Simulation summary

GGA-PBE predicts that tetragonal Ge3 Si2 Sn1 (I-4m2) (+0.75% biaxial strain in the (001) plane) has a strain energy of 1.007 meV atom⁻¹ and a half-trace of the in-plane stress tensor (compression negative) of 0.867 GPa.